HSE06 with spin–orbit coupling predicts that holes in NbGa3 in I4/mmm has a thermopower at 600 K for a doping level of 1e+18 cm⁻³ of -1 μV K⁻¹, a thermopower at 600 K for a doping level of 1e+19 cm⁻³ of -1 μV K⁻¹, a thermopower at 600 K for a doping level of 1e+20 cm⁻³ of 1 μV K⁻¹ and a thermopower at 600 K for a doping level of 1e+21 cm⁻³ of 26 μV K⁻¹. HSE06 with spin–orbit coupling predicts that mobile holes (h⁺) in Ba2AlH7 in C2/c, monoclinic has a thermopower at 600 K for a doping level of 1e+18 cm⁻³ of 723 μV K⁻¹, a thermopower at 600 K for a doping level of 1e+19 cm⁻³ of 525 μV K⁻¹, a thermopower at 600 K for a doping level of 1e+20 cm⁻³ of 328 μV K⁻¹ and a thermopower at 600 K for a doping level of 1e+21 cm⁻³ of 140 μV K⁻¹. r2SCAN with spin–orbit coupling predicts that mobile holes (h⁺) in Rb2Au3Tl in Pmma, orthorhombic (remark: The undoped crystal's own electrons and holes change the coefficient by 10 μV/K or more up to 10²⁰ per cm³ at 300 K, up to 10²⁰ at 600 K and up to 10²¹ at 900 K, and the second set's often at heavier doping and lower temperature too. Those values, of which some even have their sign reversed, hang on the overlap, and on giving electrons and holes the same relaxation time. r2SCAN can close a real gap. HSE06 gives these bands no gap) has a thermopower at 600 K for a doping level of 1e+18 cm⁻³ of -6 μV K⁻¹, a thermopower at 600 K for a doping level of 1e+19 cm⁻³ of -5 μV K⁻¹, a thermopower at 600 K for a doping level of 1e+20 cm⁻³ of -1 μV K⁻¹ and a thermopower at 600 K for a doping level of 1e+21 cm⁻³ of 18 μV K⁻¹. HSE06 with spin–orbit coupling gives free carriers (electrons) in copper zinc tin sulphide (Cu2ZnSnS4) in I-4, tetragonal a thermopower at 600 K for a doping level of 1e+18 cm⁻³ of -372 μV K⁻¹, a thermopower at 600 K for a doping level of 1e+19 cm⁻³ of -188 μV K⁻¹ and a thermopower at 600 K for a doping level of 1e+20 cm⁻³ of -77 μV K⁻¹.